Simulation summary

At the r2SCAN+U level, Zn2W3O8 in #186 shows a density of 9.31 g/cm³ and an energy above competing phases of 47 meV/atom.

At the r2SCAN level, Zn4Te3S in #31 shows a bulk modulus of 55 GPa.

According to r2SCAN, Sr3CaN2Cl2 in #8 has a density of 3.79 g/cm³, an energy above competing phases of 13 meV/atom and a cohesive energy of 4.15 eV/atom.

According to Boltzmann equation in r2SCAN, with Sc's mass set to 175, Sc3AlO6 in #148 (temperature: 300, grain: 20, mass of: Sc, mass: 175.0) has a share of the lattice thermal conductivity that is tunnelling between modes at 300 K by the Boltzmann equation in r2SCAN, with one element's mass changed of 3.84 %, a share of the heat-carrying phonons' scattering that is by four-phonon collisions at 300 K by the Boltzmann equation in r2SCAN, with one element's mass changed of 2.5 %, a free path beyond which half of the heat is carried at 300 K by the Boltzmann equation in r2SCAN, with one element's mass changed of 121.1 nm, a lattice thermal conductivity along a at 300 K by the Boltzmann equation in r2SCAN, with one element's mass changed of 14.05 W/(m K), a lattice thermal conductivity along b at 300 K by the Boltzmann equation in r2SCAN, with one element's mass changed of 14.05 W/(m K) and a lattice thermal conductivity along c at 300 K by the Boltzmann equation in r2SCAN, with one element's mass changed of 12.12 W/(m K).

At the HSE06 level, huebnerite MnWO4 (temperature: 300) (remark: without scattering by spins) shows a lattice thermal conductivity in its best direction at 300 K by the Boltzmann equation in HSE06 of 6.42 W/(m K), a mean lattice thermal conductivity with one isotope of each element at 300 K by the Boltzmann equation in HSE06 of 4.42 W/(m K), a lattice thermal conductivity along a at 300 K by the Boltzmann equation in HSE06 of 4.11 W/(m K), a lattice thermal conductivity along b at 300 K by the Boltzmann equation in HSE06 of 2.73 W/(m K) and a lattice thermal conductivity along c at 300 K by the Boltzmann equation in HSE06 of 6.37 W/(m K).

At the r2SCAN+rVV10 level, β-Si3N4 shows a largest acousto-optic figure of merit for longitudinal sound of 0.44 10⁻¹⁵ s³/kg, a largest Brillouin figure n⁷p²/ρv of 2.84 10⁻⁹ m² s/kg, a change of the mean refractive index with pressure of -1.17 10⁻³ per GPa and a largest stress-optic coefficient of 3.10 per TPa.

According to perturbation theory (r2SCAN), Sr2SiS4 in #4 (temperature: 600, bands: hse06, carriers: holes, doping: 19) has an electronic permittivity, as AMSET was given it of 4.4.

According to r2SCAN, from the Fermi surface, TiP in #225 has a mean plasma frequency of 5.80 eV.

At the r2SCAN+rVV10 level, Cs2Cu2TiSe4 in P42/mcm shows a net magnetic moment of 0.00 μB per atom.

At the r2SCAN level, low-temperature Ru2Ge3 shows a lattice thermal conductivity along a at 300 K by the Boltzmann equation in r2SCAN of 2.37 W/(m K), a lattice thermal conductivity along b at 300 K by the Boltzmann equation in r2SCAN of 2.59 W/(m K), a lattice thermal conductivity along c at 300 K by the Boltzmann equation in r2SCAN of 3.18 W/(m K), a free path beyond which half of the heat is carried at 300 K by the Boltzmann equation in r2SCAN of 31.1 nm, a mean lattice thermal conductivity with one isotope of each element at 300 K by the Boltzmann equation in r2SCAN of 2.79 W/(m K) and a share of the heat-carrying phonons' scattering that is by four-phonon collisions at 300 K by the Boltzmann equation in r2SCAN of 7.4 %.

At the r2SCAN level, La3Cr2N6 in #139 shows a resistivity times mean free path of 23.0 10⁻¹⁶ Ω m², a resistivity times mean free path, along the best axis of 15.4 10⁻¹⁶ Ω m² and a spin polarisation of the current, negative for the minority spin of 0.00 %.

At the r2SCAN+rVV10 level, LaRu2Ge2 in I4/mmm shows a density of 8.68 g/cm³, an energy above competing phases of -122 meV/atom, a cohesive energy of 5.89 eV/atom and a states at Fermi level of 0.38 per eV per atom.

According to r2SCANh, CuMg2InSe4 in #82 has a formation energy of -1.05 eV per atom.

At the r2SCAN level, Zr8C5 in #166 (spin polarization neglected) shows a theoretical band gap of 0.00 eV.

According to r2SCAN, the (001) surface of AgAl5Se8 in P-42m has an ionization potential of 5.29 eV.

At the PBEsol level, BiTeO4 in #9 shows a largest coupling of a shear thickness vibration of 18.5 %, a largest transverse coefficient e31,f of a clamped film of 3.09 C/m² and a largest harvesting figure e31,f²/ε of 25.5 GPa.

According to r2SCAN, Ca5VO6 in #12 has a theoretical band gap of 1.83 eV.

At the r2SCAN level, the Ti4NbC4 (101) surface in #12 shows a work function of 3.72 eV.

At the r2SCAN+U level, Mn5V4O12 in #15 shows a volume of 11.3 Å³ per atom.

According to an independent-particle absorption spectrum (r2SCAN, shifted to HSE06's gap), LiBiSiO4 in #62 has a theoretical height of the onset of absorption above the band gap of 0.44 eV, a birefringence at 589 nm of 0.056 and a refractive index at 589 nm of 2.00.

At the r2SCAN+rVV10 level, Li2BeSiS4 in Pc shows a net magnetic moment of 0.00 μB per atom.

At the r2SCAN+rVV10 level, Hf5GaSn3 in #193 shows a shear modulus of 81 GPa and a Young's modulus of 201 GPa.

At the revTPSS level, K3Ag2 in #15 shows a volume of 38.4 Å³ per atom.

When Ca5Ga2Sb6 (Pbam) is measured, the optical gap is 0.43 eV (Ca5Ga2As6 type, optical absorption). At the GW (G0W0@HSE06) level, Ca5Ga2Sb6 in #55 (start: HSE06) shows a theoretical band gap of 0.58 eV.